We ran PBEsol on La2YFe3Si6 (C2/m) ([100], [010] shear strain component = +2.25%) (remark: without LO-TO splitting) and found that its highest phonon wavenumber at q = 0 (without LO–TO splitting) is 397 cm-1.